Calculated properties

An ordered alloy formed by replacing 1 out of every 16 Mo atoms with Cd in Mo (Im-3m) (charge-neutral Mo<sub>15</sub>Cd cell with Pm-3m symmetry) was studied in r²SCAN (remark: good to about 1 Å³), where its volume change per Cd atom (from the pure host) equals 3.5 Å³.